First-principles data

At the r2SCAN level, LiYFeF6 in No. 9 shows a net magnetic moment μ of 0.44 μ_B/atom.
At the PBEsol level, CsCl-type PtMn (under 10 GPa) shows a net magnetic moment μ of 2.12 μ_B/atom.
At the PBE level, CoAu2Cu in No. 12 (under 3 GPa) shows a net magnetic moment μ of 0.43 μ_B/atom.
According to PBEsol, magnetite (ferroferric oxide) (biaxially strained by +1.2% in the (001) plane) (remark: not the ground state) has a net magnetic moment μ of 1.85 μ_B/atom. In experiments on unstrained Fe3O4 (Fd-3m), the saturation moment per atom is 0.586 μB (approximate).
According to PBEsol, Sc2RuBiO6 in No. 146 (remark: doubtful: the smearing may have much effect on the result) has a net magnetic moment μ of 0.10 μ_B/atom.
According to r2SCAN, Pb3Fe2CrO8 in No. 4 has a net magnetic moment μ of 0.86 μ_B/atom.
At the PBE+U level, Zn2Ta2CrO8 in No. 15 shows a net magnetic moment μ of 0.00 μ_B/atom.
According to PBE, CoInCu in No. 156 has a net magnetic moment μ of 0.00 μ_B/atom.
At the PBE level, CrMoC2 in No. 166 (biaxially strained by +1% in the (0001) plane) shows a net magnetic moment μ of 0.42 μ_B/atom.
At the r2SCAN level, KTiSSe in No. 25 shows a net magnetic moment μ of 0.25 μ_B/atom.
At the PBE level, CdMnTe2 in No. 115 shows a net magnetic moment μ of 0.00 μ_B/atom.
According to PBEsol, Cu2TiSnO6 in R3 has a net magnetic moment μ of 0.20 μ_B/atom.